DFT results

Ti₃TaSi₄ in Pmmm, no. 47
functional: r2SCAN meta-GGA
density ρ: 6.129 g/cm³
mean nearest-neighbor separation: 2.595 Å
a-axis lattice constant: 3.580 Å
b-axis length: 4.378 Å
lattice constant c: 7.552 Å
average of the 12 shortest interatomic distances from the Ta site: 2.782 Å

In₂AlN₂Sb in Imm2, no. 44
functional: DFT (PBEsol)
density ρ: 5.976 g/cm³
mean nearest-neighbor separation: 2.161 Å
a-axis lattice constant: 3.347 Å
b-axis length: 3.951 Å
lattice constant c: 17.08 Å
average of the 4 shortest interatomic distances from the N site: 2.138 Å

MnCuCo2Pt2Ni2 in P4/mmm
functional: DFT (PBE)
density ρ: 12.20 g/cm³
mean nearest-neighbor separation: 2.535 Å
a-axis lattice constant: 3.774 Å
lattice constant c: 14.22 Å
average of the 12 shortest interatomic distances from the Cu site: 2.607 Å

GaSb₃STe₅ in R3m, no. 160
functional: PBE+D3(BJ)
density ρ: 6.401 g/cm³
mean nearest-neighbor separation: 2.902 Å
a-axis lattice constant: 4.139 Å
lattice constant c: 57.98 Å
average of the 6 shortest interatomic distances from the Ga site: 2.889 Å

Sn3CuO4 in P4mm
functional: PBE+D3(BJ)
density ρ: 5.917 g/cm³
mean nearest-neighbor separation: 2.065 Å
a-axis lattice constant: 5.411 Å
lattice constant c: 4.636 Å
average of the 4 shortest interatomic distances from the Cu site: 1.961 Å

Mo4AlS8 in F-43m, -1.5% biaxial strain in the (001) plane
functional: DFT (PBEsol)
density ρ: 4.997 g/cm³
mean nearest-neighbor separation: 2.303 Å
d_min(Al–first shell): 2.256 Å
longest Al bond length in the first coordination shell: 2.256 Å
out-of-plane strain ε_⊥ for the (001) orientation: 1.356 %

HfGeSiN₄ in Pm, no. 6
functional: DFT (PBE)
density ρ: 5.956 g/cm³
mean nearest-neighbor separation: 1.821 Å
a-axis lattice constant: 8.129 Å
b-axis length: 3.146 Å
lattice constant c: 8.208 Å
lattice parameter β (conventional cell): 117.1 deg

TaSSe in P6₃mc, no. 186
functional: PBE+D3(BJ)
density ρ: 8.013 g/cm³
mean nearest-neighbor separation: 2.510 Å
a-axis lattice constant: 3.362 Å
lattice constant c: 12.36 Å
average of the 6 shortest interatomic distances from the Ta site: 2.532 Å